DFT results

Task: estimate the HSE06 hybrid DFT result for cubic cesium lutetium gold bromide Cs2LuAuBr6 [Fm-3m].
Answer: calculated band gap 2.67 eV